S_{N} in alpha-lithium nitride (1 of 8 replaced) was studied in WC (remark: doubtful: it includes the strain energy of another functional's geometry), where its substitution energy E_sub equals -1.31 eV.

Within DFT (PBEsol), Sb_{N} (site 2 of 2) in beta-germanium nitride in #176 (1 of 16 replaced) is found to have a theoretical largest gap near E_F of 0.776 eV and a theoretical energy gap between occupied and unoccupied states of 0.000 eV.

Within SCAN, monoclinic Al4 Nb1 Ti1 in #6 (remark: doubtful: it includes the strain energy of another functional's geometry) is found to have an excess enthalpy over a mechanical mixture of Cmmm TiAl2 and Cmmm NbAl2 of -8.806 meV per atom.

Within DFT (PBEsol), tetragonal Co2 Ge1 V1 in #139 is found to have a shear sound speed (polycrystalline) of 2.680 km s⁻¹ and an elastic-constant Debye temperature T_D of 398.4 K.